Within r2SCAN, Lu2 Mg1 O4 (No. 227) is found to have a lowest q = 0 optical phonon frequency ν_opt (minus sign if imaginary) of 54.30 cm-1. La3 Si1 Zn2 (No. 65) was studied in HSE06, where its lowest q = 0 optical phonon frequency ν_opt (minus sign if imaginary) equals 36.23 cm-1. Ge1 Ni2 Ru2 Si3 Sr2 (No. 5) (+1.5% biaxial strain in the (001) plane, other dimensions held) was studied in PBEsol, where its lowest q = 0 optical phonon frequency ν_opt (minus sign if imaginary) equals 107.1 cm-1. Co1 Rh1 (No. 38) was studied in HSE06 (remark: doubtful: the run may have ended in a false, metastable or unconverged electronic or spin state), where its lowest q = 0 optical phonon frequency ν_opt (minus sign if imaginary) equals -410.3 cm-1. Within PET-MAD-S 1.6 (machine-learned potential), Cs3 Po2 Ta1 Te2 (No. 42) is found to have a lowest q = 0 optical phonon frequency ν_opt (minus sign if imaginary) of 24.51 cm-1. Within r2SCAN, Ag1 Ti3 (No. 223) is found to have a lowest q = 0 optical phonon frequency ν_opt (minus sign if imaginary) of 125.0 cm-1. Within r2SCAN, Y2GeO5 (Cmc21) (+1% biaxial strain in the (001) plane) is found to have a lowest q = 0 optical phonon frequency ν_opt (minus sign if imaginary) of 85.82 cm-1, an ε_∞ (isotropic average) of 3.714 and a direction-averaged n(0) of 1.927. In experiments on unstrained Y2GeO5 (phase not stated), the refractive index is 1.848. Within PBEsol, InGaAlP3 (Imm2) is found to have a lowest q = 0 optical phonon frequency ν_opt (minus sign if imaginary) of 73.70 cm-1, an ε_∞ (isotropic average) of 9.984, a direction-averaged lattice contribution to the thermal conductivity at room temperature of 31.06 W m⁻¹ K⁻¹, a Tr(κ_L)/3 at room temperature with zero isotopic mass variance of 31.45 W m⁻¹ K⁻¹ and a direction-averaged n(0) of 3.160. Within PBEsol+D3, Ag3 F1 S1 (No. 146) is found to have a lowest q = 0 optical phonon frequency ν_opt (minus sign if imaginary) of 69.38 cm-1. Within PBEsol, Ga1 Pd1 Pt1 Ti1 (No. 216) is found to have a lowest q = 0 optical phonon frequency ν_opt (minus sign if imaginary) of 52.99 cm-1. ZnSe (zinc monoselenide) (No. 160) (+2% biaxial strain in the (0001) plane, other dimensions held) was studied in r2SCAN, where its lowest q = 0 optical phonon frequency ν_opt (minus sign if imaginary) equals 45.35 cm-1. Al1 La2 O6 Sc1 (No. 148) was studied in r2SCAN, where its lowest q = 0 optical phonon frequency ν_opt (minus sign if imaginary) equals 33.91 cm-1, its direction-averaged lattice contribution to the thermal conductivity at room temperature equals 3.124 W m⁻¹ K⁻¹, its κ_ph(300 K) perpendicular to the c axis equals 2.887 W m⁻¹ K⁻¹, its lattice contribution to the c-axis thermal conductivity at room temperature equals 3.600 W m⁻¹ K⁻¹ and its Tr(κ_L)/3 at room temperature with zero isotopic mass variance equals 3.126 W m⁻¹ K⁻¹. Within HSE06, CsCl-type ruthenium monosilicide (+1.12% shear strain between [110] and [001]) is found to have a lowest q = 0 optical phonon frequency ν_opt (minus sign if imaginary) of 214.6 cm-1. ordered AlAs₀.₅Sb₀.₅ (No. 115) (+1.2% biaxial strain in the (001) plane) was studied in r2SCAN, where its lowest q = 0 optical phonon frequency ν_opt (minus sign if imaginary) equals 87.67 cm-1, its direction-averaged lattice contribution to the thermal conductivity at room temperature equals 52.74 W m⁻¹ K⁻¹, its κ_ph(300 K) perpendicular to the c axis equals 56.01 W m⁻¹ K⁻¹, its lattice contribution to the c-axis thermal conductivity at room temperature equals 46.19 W m⁻¹ K⁻¹ and its Tr(κ_L)/3 at room temperature with zero isotopic mass variance equals 54.38 W m⁻¹ K⁻¹. Within HISS, Cu1 I1 O6 Sr1 (No. 149) (+1.5% uniaxial strain along [1-100]) is found to have a lowest q = 0 optical phonon frequency ν_opt (minus sign if imaginary) of 124.9 cm-1. Within r2SCAN, Bi1 Ca2 O1 Sb1 Sr2 (No. 107) is found to have a lowest q = 0 optical phonon frequency ν_opt (minus sign if imaginary) of 65.21 cm-1. Within LDA, Cu1 Hf1 In1 Rh1 (No. 216) is found to have a lowest q = 0 optical phonon frequency ν_opt (minus sign if imaginary) of 111.9 cm-1. Within r2SCAN, Al1 Lu1 O6 W1 (No. 149) (on the lattice of LaAlWO6) is found to have a lowest q = 0 optical phonon frequency ν_opt (minus sign if imaginary) of -49.17 cm-1, an ε_∞ (isotropic average) of 4.168, a direction-averaged n(0) of 2.042 and a birefringence (n_e − n_o) of -0.074. SrLa2Te2F4 (I4/mmm) was studied in HISS, where its lowest q = 0 optical phonon frequency ν_opt (minus sign if imaginary) equals 64.35 cm-1. hexagonal tungsten monocarbide (No. 187) (+2.4% uniaxial strain along [0001], other dimensions held) was studied in rev-vdW-DF2, where its lowest q = 0 optical phonon frequency ν_opt (minus sign if imaginary) equals 528.8 cm-1. AuLi (I41/amd) was studied in HSE06, where its lowest q = 0 optical phonon frequency ν_opt (minus sign if imaginary) equals 79.03 cm-1. Ba2 Bi1 O6 Os1 (No. 148) (-1.5% uniaxial strain along [1-100]) was studied in MACE-MPA-0 (machine-learned potential) (remark: not the ground state; doubtful: the cells may differ in a second way, such as a distortion that only some of them made, so their differences needn't come from the stated change), where its lowest q = 0 optical phonon frequency ν_opt (minus sign if imaginary) equals 47.14 cm-1. C40 tantalum digermanide was studied in PET-MAD-S 1.6 (machine-learned potential), where its lowest q = 0 optical phonon frequency ν_opt (minus sign if imaginary) equals 108.0 cm-1. Within LDA, ordered Ge₀.₅Si₂.₅C (No. 25) (+3.6% uniaxial strain along [100]) is found to have a lowest q = 0 optical phonon frequency ν_opt (minus sign if imaginary) of 104.3 cm-1. RuAsTe (P21/c) was studied in PBEsol, where its lowest q = 0 optical phonon frequency ν_opt (minus sign if imaginary) equals 96.21 cm-1, its direction-averaged lattice contribution to the thermal conductivity at room temperature equals 23.40 W m⁻¹ K⁻¹ and its Tr(κ_L)/3 at room temperature with zero isotopic mass variance equals 25.27 W m⁻¹ K⁻¹. Within vdW-DF-cx, Cd1 N2 Pb1 (No. 122) is found to have a lowest q = 0 optical phonon frequency ν_opt (minus sign if imaginary) of 77.57 cm-1. Within MACE-MPA-0+D3(BJ) (machine-learned potential), K1 Li1 Mg1 Se2 (No. 119) is found to have a lowest q = 0 optical phonon frequency ν_opt (minus sign if imaginary) of 64.09 cm-1. Within HSEsol, Cu2 Se3 Si1 (No. 44) is found to have a lowest q = 0 optical phonon frequency ν_opt (minus sign if imaginary) of 54.39 cm-1. Within PBEsol, Ni1 Pt1 (No. 166) is found to have a lowest q = 0 optical phonon frequency ν_opt (minus sign if imaginary) of 134.9 cm-1. As2 Sn2 Te5 (No. 164) (+2% biaxial strain in the (0001) plane, other dimensions held) was studied in r²SCAN+rVV10, where its lowest q = 0 optical phonon frequency ν_opt (minus sign if imaginary) equals -58.80 cm-1. ordered Mg₀.₅Cd₀.₅O (No. 160) (at 8 GPa) was studied in PBEsol, where its lowest q = 0 optical phonon frequency ν_opt (minus sign if imaginary) equals 63.54 cm-1. Within r2SCAN, wurtzite GaN (P63mc) (+6.75% shear strain between [11-20] and [1-100]) is found to have a lowest q = 0 optical phonon frequency ν_opt (minus sign if imaginary) of 138.6 cm-1, a direction-averaged lattice contribution to the thermal conductivity at room temperature of 208.1 W m⁻¹ K⁻¹, a κ_ph(300 K) perpendicular to the c axis of 212.1 W m⁻¹ K⁻¹, a lattice contribution to the c-axis thermal conductivity at room temperature of 200.0 W m⁻¹ K⁻¹ and a Tr(κ_L)/3 at room temperature with zero isotopic mass variance of 283.7 W m⁻¹ K⁻¹. In the lab, GaN (P63mc) shows a thermal conductivity of 2 W/(cm K), or 200 W/(m K) (single crystal, 1e+18 carriers per cm³, in the basal plane, 298 K, n-type, laser flash) and a thermal conductivity of 2 W/(cm K) (single crystal, 1e+18 carriers per cm³, along c, 298 K, n-type, laser flash). In the lab, unstrained GaN (hexagonal, P63mc) shows a thermal conductivity of 210 W/(m K).